Ir(111) (clean surface), intact adsorbed SnCl4, coverage = 0.98/nm2 by r²SCAN on r²SCAN+rVV10 geometries (remark: partly dissociated, with a bond stretched by over 18%; at best metastable, as a reacted form is lower) -> work function Φ of the adsorbate/substrate system 5.56 eV
zircon (ZrSiO4), Zr-site Li, μ_i = μ_i(pure element) for every species by HSE06 (remark: a hybrid suits this metal reservoir poorly; not checked against measurements) -> energy of defect formation with the Fermi level at the gap centre 8.16 eV, equilibrium charge state for a mid-gap Fermi level -3 e, defect formation energy ΔH_D,q (q = +1, E_F = E_V) 12.15 eV, defect formation energy ΔH_D,q (q = -1, E_F = E_V) 14.45 eV, defect formation energy ΔH_D,q (q = -3, E_F = E_V) 17.84 eV
aqueous cleavage of the Si-O bond of SiF-O at a corner of the cube Si8O12, whose other corners bear H (a cluster model of SiO2) by HF, microsolvated by 3 extra waters, 1 mol/L etchant, associative route by ωB97M-V/SMD//B3LYP-D4 (remark: this method missed its lab check) -> ΔG_PC relative to isolated reactants (T = 25 °C) 25.7 kJ/mol
amorphous In-Ga-Zn oxide (In:Ga:Zn = 1:2:1), O atom (neighbours Ga at 1.83 Å (which has 4 O), Ga at 1.85 Å (5 O), Zn at 1.97 Å (4 O), Ga at 2.31 Å (4 O); 3.03 Å from the defect) at an O vacancy (charge 0; the missing O was bonded to 1 In and 2 Ga; nearest metals Ga at 1.5 Å, Ga at 1.6 Å, In at 2.3 Å, Zn at 2.9 Å and Zn at 2.9 Å) by HSE06 ΔSCF on r²SCAN geometries (remark: not checked against measurements; a learned potential made the glass) -> O 1s XPS binding energy shift vs. the mean over O atoms in the defect-free film -0.05 eV
aqueous reaction of HF2⁻ and NH4⁺ with Si(NH2)2(OH)-NH2 (a model cluster for Si3N4) that breaks the Si–N bond, microsolvated by 3 additional H2O, c(preassociated etchant) = 1 mol/L, associative path by B3LYP-D4/C-PCM (remark: this method missed its lab check; ωB97M-V's Si-N barriers are far below those from measured etch rates) -> increase in Gibbs energy at 25 °C across the pair of points setting the barrier in ωB97M-V 14.3 kJ/mol
Si(100)-(2×1), with one Cl on each dimer atom, recoil ejection of SiCl from the surface, kick 25° from the outward normal at a random open azimuth to the group SiCl as a whole, which has 3 Si-Si bonds to the surface and whose Si lies 1.94 Å below the highest atom, 1.18 nm² cell at 0 K, one trajectory after a recoil of 9.442 eV by r²SCAN molecular dynamics -> restoring force on SiCl at 11.48 fs 3.58 eV/Å, restoring force on SiCl at 24.11 fs 4.49 eV/Å, restoring force on SiCl at 39.02 fs 2.82 eV/Å, restoring force on SiCl at 58.67 fs 1.37 eV/Å, restoring force on SiCl at 83.4 fs 0.83 eV/Å, restoring force on SiCl at 111.89 fs 0.36 eV/Å
the aqueous cleavage of the Hf-O bond of HfF3-OSi(OH)3 (a cluster model of a silicate of Hf) by HF2⁻, 3 further explicit waters, etchant at 1 mol/L, a path on which the metal first binds the new group by B3LYP-D4/C-PCM (remark: this method missed its lab check; the metal has fewer neighbors than in many solids, so may react far more easily than its film; the metal may hold too few waters; ωB97M-V's barriers on metals are below measured ones; forms with a further bridge, which can be much lower, were left out) -> increase in Gibbs energy at 25 °C across the pair of points setting the barrier in ωB97M-V 43.9 kJ/mol
thermal ALD of NiAl on Al-terminated NiAl(100) using NiCl2 followed by AlH3(N(CH3)3), doses: 10 Pa for 2 s then 100 Pa for 10 s, with 5 s purges by a mean-field microkinetic model on rev-vdW-DF2 (worse than guessing on published processes) (remark: this model missed its lab check; growth may be false or begin too cold, as the functionals may put it too far downhill; growth from the precursor alone may be false; saturation is unsure, as dense layers rebuild the surface; by-products leave only because the model's crowding weakens their binding; unlimited, CVD-like growth from an endless supply of gas, off the film's composition, with solid NiCl2 favoured; the amount may depend on the film's assumed reach) -> net per-cycle Al growth at 300 °C 1.1e+07 atoms/nm², net per-cycle Ni growth at 300 °C 36 atoms/nm²
In0.5Ga0.5As (110) surface, otherwise clean, reaction H* + H* → H2(g) (recombinative desorption) at two bonded surface atoms (Ga-H and As-H), A = 1.46 nm² per surface cell by r²SCAN+rVV10 (remark: one random arrangement of the alloy) -> TS distance between the two H atoms that become bonded 1.18 Å, TS bond length of the Ga–H bond that is cleaved 1.67 Å, TS bond length of the As–H bond that is cleaved 1.80 Å, lower bound on the imaginary vibrational wavenumber of the transition state 1077 cm^-1
Li+Si co-substituted rocksalt GaN (cation-site fractions: 2.08% Li, 4.17% Si), fully relaxed, single Ga45Si2LiN48 SQS by HSE06 on r²SCAN+rVV10 geometries (remark: the same calculation in r2SCAN+rVV10 missed its lab check) -> energy relative to the wurtzite-type (B4) structure 909.6 meV per formula unit
single Sn atom adsorbed on monolayer 1T-PtS2 by rev-vdW-DF2 (remark: the same calculation in r2SCAN+rVV10 missed its lab check on metal adatoms) -> energy change on adsorbing an isolated atom on the surface (negative if bound) -1.869 eV
N2H4 on MeCp-covered Rh(111) (MeCp coverage 1.9 nm⁻²), in-plane cell area 1.57 nm² by r²SCAN+rVV10//rev-vdW-DF2 (remark: the same calculation in rev-vdW-DF2 missed its lab check on clean surfaces; the slab's lower magnetic state isn't used; the clean surface's cell may differ in width) -> ΔE_ads relative to the clean surface (positive = weaker adsorption) 0.46 eV